| Formula | Space group | System | Method | Remark | Result |
|---|---|---|---|---|---|
| monoclinic Sc<sub>6</sub>As<sub>5</sub>Se | C2/m, monoclinic | - | HSE06 | - | density of electronic states g(E) within roughly 0.4 eV on either side of the Fermi level 0.166 states/eV per atom |
| trigonal TaB<sub>2</sub> (tantalum diboride) | P-3m1, trigonal | magnesium atom occupying a tantalum lattice site (MgTa), 1 in 18 | HSE06 | - | density of electronic states g(E) within roughly 0.4 eV on either side of the Fermi level 0.258 states/eV per atom |
| (100)-oriented tetragonal Al<sub>2</sub>GaBN<sub>4</sub> surface | I-4, tetragonal | 10.6 Å film | r²SCAN | doubtful: a missing or small moment may come from starting with too little spin, or none | ionization energy 6.01 eV |
| Y3Rh2NiIn3 | P-62m | (10-10) surface, 6.4 Å film | PET-OMat-S (machine-learned potential) | - | E<sub>surf</sub> 1.19 J/m^2 |
| monoclinic Pb<sub>2</sub>Sn<sub>2</sub>MgSe<sub>5</sub> | Cm, monoclinic | - | HSE06 | - | mixing energy relative to MgPb<sub>4</sub>Se<sub>5</sub> and MgSn<sub>4</sub>Se<sub>5</sub> in the C2/m structure 0.307 meV per atom |
| tetragonal VTi<sub>2</sub>CN<sub>2</sub> | I4/mmm, tetragonal | molybdenum atom occupying a vanadium lattice site (Mo<sub>V</sub>), 1 in 5 | BLYP | - | density of electronic states g(E) within roughly 0.4 eV on either side of the Fermi level 0.449 states/eV per atom |
| rhombohedral ZrHfAsP | R3m, rhombohedral | - | N12 | - | E<sub>form</sub> -1.35 eV atom⁻¹ |
| (010)-oriented orthorhombic Al<sub>2</sub>CuPd<sub>2</sub>Y<sub>3</sub>Mg surface | Amm2, orthorhombic | 18.5 Å film | r²SCAN | - | mean distance to the closest neighbouring atom 2.739 Å; z<sub>max</sub> − z<sub>min</sub> of the slab's atomic positions 17.23 Å; shortest interatomic distance 2.557 Å |